{"compound": "Ta2AlC MAX phase", "space_group": "P63/mmc", "method": "HSE06", "remark": "not checked against measurements", "ballistic conductance per area (across the (0001) plane) [×10¹⁵ S/m²]": 0.236, "ballistic conductance per area (across the (10-10) plane) [×10¹⁵ S/m²]": 0.637, "ballistic conductance per area (across the (11-20) plane) [×10¹⁵ S/m²]": 0.654, "ballistic conductance per area (across the (10-11) plane) [×10¹⁵ S/m²]": 0.629, "ballistic conductance per area (mean over all planes) [×10¹⁵ S/m²]": 0.541}